compound & method & remark & result \\
\hline
a-La$_{21.2}$Pb$_{16.5}$Hf$_{4.7}$O$_{57.6}$ & r²SCAN with HSE06's shift & a learned potential made the glass & calculated band gap energy by the Tauc method 3.17 eV; refractive index at 633 nm 2.227 \\
a-Si–Al–Y–O–N (23.5 at.% Si, 12.4 at.% Al, 5.4 at.% Y, 29.4 at.% O and 29.4 at.% N) & r²SCAN with HSE06's shift & a learned potential made the glass & calculated band gap energy by the Tauc method 4.58 eV; refractive index at 633 nm 1.895 \\
a-Al–Y–B–O–N (35.5 at.% Al, 5.5 at.% Y, 4.5 at.% B, 27.3 at.% O and 27.3 at.% N) & r²SCAN with HSE06's shift & a learned potential made the glass & calculated band gap energy by the Tauc method 4.44 eV; refractive index at 633 nm 1.921 \\
a-Zn$_{14.2}$Ge$_{10.2}$W$_{7.3}$Ga$_{4.7}$O$_{63.6}$ & r²SCAN with HSE06's shift & a learned potential made the glass & calculated band gap energy by the Tauc method 4.18 eV; refractive index at 633 nm 1.865 \\
amorphous Si74Ba20Zr6 oxynitride with 63% N & r²SCAN with HSE06's shift & a learned potential made the glass & calculated band gap energy by the Tauc method 3.71 eV; refractive index at 633 nm 1.926 \\
a-La$_{17.6}$Ti$_{10.9}$Nb$_{6.7}$O$_{64.9}$ & r²SCAN with HSE06's shift & a learned potential made the glass & calculated band gap energy by the Tauc method 4.68 eV; refractive index at 633 nm 2.139 \\
a-Bi$_{28}$Ba$_{15.1}$O$_{57}$ & r²SCAN with HSE06's shift & a learned potential made the glass & calculated band gap energy by the Tauc method 3.01 eV; refractive index at 633 nm 2.142 \\
a-Al$_{13.3}$Ta$_{13.3}$Ti$_{6.7}$O$_{66.7}$ & r²SCAN with HSE06's shift & a learned potential made the glass & calculated band gap energy by the Tauc method 4.32 eV; refractive index at 633 nm 2.017 \\
amorphous Zn60W20Ge11Si9 oxide & r²SCAN with HSE06's shift & a learned potential made the glass & calculated band gap energy by the Tauc method 3.84 eV; refractive index at 633 nm 1.917 \\
a-Zn$_{20.5}$Ge$_{7.6}$W$_{7.6}$In$_{2.3}$O$_{62}$ & r²SCAN with HSE06's shift & a learned potential made the glass & calculated band gap energy by the Tauc method 3.95 eV; refractive index at 633 nm 1.924 \\
amorphous Ge30S48Se22 & r²SCAN with HSE06's shift & a learned potential made the glass; this method failed a lab check: Tauc gap, between like materials & calculated band gap energy by the Tauc method 2.07 eV \\
a-Si–O–N (38.6 at.% Si, 30.1 at.% O and 31.3 at.% N) & r²SCAN with HSE06's shift & a learned potential made the glass & calculated band gap energy by the Tauc method 4.71 eV; refractive index at 633 nm 1.785 \\
a-B$_{13.9}$Si$_{12}$Y$_{11.7}$O$_{62.4}$ & r²SCAN with HSE06's shift & a learned potential made the glass & calculated band gap energy by the Tauc method 6.65 eV; refractive index at 633 nm 1.680 \\
a-SiAsTe (atomic ratio Si:As:Te = 37:6:57) & r²SCAN with HSE06's shift & a learned potential made the glass; this method failed a lab check: Tauc gap, between like materials & calculated band gap energy by the Tauc method 1.13 eV \\
a-Si–Y–Al–O–N (16.1 at.% Si, 12.5 at.% Y, 10.6 at.% Al, 48.6 at.% O and 12.2 at.% N) & r²SCAN with HSE06's shift & a learned potential made the glass & calculated band gap energy by the Tauc method 5.24 eV; refractive index at 633 nm 1.810 \\
a-AgGeS (atomic ratio Ag:Ge:S = 15:22:63) & r²SCAN with HSE06's shift & a learned potential made the glass; this method failed a lab check: Tauc gap, between like materials & calculated band gap energy by the Tauc method 1.86 eV \\
a-Si$_{23}$Y$_{9.6}$Al$_{2.8}$O$_{64.6}$ & r²SCAN with HSE06's shift & a learned potential made the glass & calculated band gap energy by the Tauc method 6.63 eV; refractive index at 633 nm 1.629 \\
amorphous B38Y34Si28 oxide & r²SCAN with HSE06's shift & a learned potential made the glass & calculated band gap energy by the Tauc method 6.63 eV; refractive index at 633 nm 1.698 \\
a-Si–Al–O–N (22.6 at.% Si, 19.2 at.% Al, 26.8 at.% O and 31.4 at.% N) & r²SCAN with HSE06's shift & a learned potential made the glass & calculated band gap energy by the Tauc method 5.09 eV; refractive index at 633 nm 1.843 \\
amorphous Si95Zr5 oxynitride with 95% N & r²SCAN with HSE06's shift & a learned potential made the glass & calculated band gap energy by the Tauc method 3.65 eV; refractive index at 633 nm 2.062 \\
a-GeSbSe (atomic ratio Ge:Sb:Se = 24:46:30) & r²SCAN with HSE06's shift & a learned potential made the glass; this method failed a lab check: Tauc gap, between like materials & calculated band gap energy by the Tauc method 0.455 eV \\
amorphous Hf73Lu11Si11Ta5 oxide & r²SCAN with HSE06's shift & a learned potential made the glass & calculated band gap energy by the Tauc method 5.33 eV; refractive index at 633 nm 2.041 \\
a-Sn$_{15.9}$Ge$_{8.9}$W$_{5.4}$Al$_{1.6}$O$_{68.2}$ & r²SCAN with HSE06's shift & a learned potential made the glass & calculated band gap energy by the Tauc method 3.40 eV; refractive index at 633 nm 1.923 \\
amorphous B69Si26P5 oxide & r²SCAN with HSE06's shift & a learned potential made the glass & calculated band gap energy by the Tauc method 7.90 eV; refractive index at 633 nm 1.483 \\